ωB97X-D3(BJ) gives the gas-phase ligand-exchange TS for InF$_{3}$ + GeH$_{4}$ → InHF$_{2}$ + GeH$_{3}$F (singlet path) a length of the In-F bond being cleaved of 2.09 Å, a Mayer bond index of the breaking In···F bond of 0.42, a length of the Ge-H bond being cleaved of 1.87 Å, a Mayer bond index of the breaking Ge···H bond of 0.40, a length of the forming In–H bond of 1.81 Å and a Mayer bond order of the incipient In···H bond of 0.54.